DFT results

crystal	symmetry	case	method	remark	result
Zr₆FeSn₂	P6̄2m	neutral native Zr interstitial, 27-atom simulation cell	DFT (r2SCAN)	-	D(E) averaged from about 0.4 eV below to about 0.4 eV above EF 0.860 states/eV per atom
ordered GaSe₀.₅S₀.₅	R3m	2D form, 1 ML	rev-vdW-DF2	-	heat of formation -0.6 eV per atom
alpha-Zn₃V₂O₈	-	Ir-for-Zn substitution (site 2 of 2), 1/6 substitution	DFT (LDA)	-	net spin magnetisation per cell 1 Bohr magnetons; maximum spin magnetic moment on a single atom 0.300 Bohr magnetons
Sc₃NbO	Pm3̄m	neutral antisite Nb on the Sc sublattice, 40-atom cell, chemical potentials of the pure elements	r²SCAN-L	doubtful: it includes the strain energy of another functional's geometry	formation enthalpy 0.2 eV
φ-Mn₃Al₁₀	-	-	hybrid DFT (HSE06)	doubtful: it includes the strain energy of another functional's geometry	heat of formation 0.0 eV per atom
Zr₆C₅O	C2/m	(010) slab, 4.9 Å thick film	hybrid DFT (HSE06)	-	vacuum work function 3.4 eV
K₂MoO₃S	C2/m	neutral S monovacancy, 28-atom simulation cell	hybrid DFT (HSE06)	-	computed widest band gap in the vicinity of the Fermi level 2.230 eV; computed energy of the lowest unoccupied state relative to the highest occupied state 2.230 eV
Ni₂ZrGe₂	P4/nmm	(100) slab, 5.7 Å thick film	r²SCAN+rVV10	-	D(E) averaged from about 0.2 eV below to about 0.2 eV above EF 0.706 states/eV per atom
Cd5STe4	Cm	(010) surface, 6.8 Å film	DFT-PBEsol	-	surface formation energy 0.3 J m-2
ordered PbZr₀.₇₅Ti₀.₂₅O₃	Cm	-	evGW@r²SCAN	-	computed widest band gap in the vicinity of the Fermi level 4.111 eV; computed energy of the lowest unoccupied state relative to the highest occupied state 4.111 eV
HfTeHI	R3m	2D form, N = 2 layers	DFT (LDA)	-	directional harmonic mean hole mass ⟨1/mh*⟩⁻¹ 0.815 m₀
Ta₃Mo	I4/mmm	-	DFT (r2SCAN)	-	D(E) averaged from about 0.4 eV below to about 0.4 eV above EF 1.034 states/eV per atom
Ti₂CuAl₃	P6₃/mmc	-	DFT-PBEsol	-	heat of formation -0.4 eV per atom
Ta3Ti2VC6	P-1	Sn substituting for Ta (site 2 of 2), 1 in 6	DFT (r2SCAN)	-	a 3.113 angstrom; b-axis length 5.377 angstrom; c-axis lattice parameter 8.207 angstrom; average bond length at the dopant site (6 nearest neighbors) 2.243 angstrom; relative variation of the volume per atom 1.464 %
InCrS3	-	Cl substituting for S (next to 1 Cr and 2 In) in a sheet, 1 in 12	DFT (r2SCAN)	-	net spin magnetisation per cell 13 Bohr magnetons; maximum spin magnetic moment on a single atom 3.462 Bohr magnetons
In3SbTe6	P21/m	Sn substituting for Sb, 1 in 4	r²SCAN+D3(BJ)	-	energy of substitution -0.2 eV
Pt₅Cu	C2/m	-	MEAM (force field)	without LO-TO splitting	ω_max(Γ) 192 cm^-1
ordered Cs₂PbCl₂I₀.₅Br₁.₅	Amm2	-	DD-r²SCANH	doubtful: differences from other cells or methods may come from unequal k-meshes, smearings or other settings	computed band gap 4.5 eV
MoCo₂	-	(001) slab, approximately 8 Å in thickness, {0001}-oriented in the parent hexagonal frame, aluminum in place of the outermost cobalt	DFT-PBEsol	-	computed band gap 0.0 eV
KAuI4O12	P1	Sn substituting for I (site 3 of 4), 8.33% Sn	hybrid DFT (HSE06)	-	computed widest band gap in the vicinity of the Fermi level 1.849 eV; computed energy of the lowest unoccupied state relative to the highest occupied state 1.043 eV; net spin magnetisation per cell 1 Bohr magnetons; maximum spin magnetic moment on a single atom 0.382 Bohr magnetons
alpha-Hf	-	-	DFT-PBEsol	doubtful	average electron speed at the Fermi level 3.521 10⁵ m/s
In₂Al₄P₅As	P3m1	neutral Al monovacancy (site 3 of 4), 48-atom simulation cell	DFT (r2SCAN)	-	average outward displacement of the defect's nearest neighbors 0.048 angstrom; largest host-atom relaxation distance 0.259 angstrom
Hf₃Ta₂Ga₃	P3̄1m	-	DFT (LDA)	-	D(E) averaged from about 0.4 eV below to about 0.4 eV above EF 0.575 states/eV per atom
BaAuGe	-	(112̄0) slab, approximately 9 Å thick, indexed in the ordered unit cell, with La on the outermost Ba sites	hybrid DFT (HSE06)	-	computed band gap 0.0 eV
MgAs2	-	(001) film, about 8 Å thick, with Bi for the outermost As	DFT (r2SCAN)	-	VBM depth below vacuum 4.4 eV
ordered HgSe₀.₅Te₀.₅	Pmn2₁	(100) slab, 9.0 Å thick film	DFT-PBEsol	-	VBM depth below vacuum 5.1 eV
Y₂Au₂Bi	P4/mbm	(100) slab, 7.9 Å thick film	rev-vdW-DF2	-	D(E) averaged from about 0.2 eV below to about 0.2 eV above EF 0.753 states/eV per atom
FrLiHgS₂	I4̄m2	-	DFT-PBEsol	-	C13 17.51 GPa; C33 41.77 GPa; C44 15.00 GPa; νH 0.253
Cu₂P	P4/nmm	(101) slab, 12.2 Å thick film	DFT (r2SCAN)	-	mean distance to the closest neighbouring atom 2.282 angstrom; z_max − z_min of the slab's atomic positions 10.65 angstrom; minimum distance between any two atoms 2.227 angstrom
NaCaClBr2	Cmcm	(100) surface, 8.2 Å film	DFT-PBEsol	-	conduction band minimum below the vacuum level 2.6 eV
TaMnTe₂	P2₁/c	2D form, 1 ML	HSE06+D3(BJ)	-	magnetic moment 0.7 μB per atom
Fe2Rh3Au3Al4	I4/mmm	-	PBEsol+DMFT	-	max. long-lived d moment (PM state) 2.703 Bohr magnetons; largest instantaneous d-shell magnetic moment 2.860 Bohr magnetons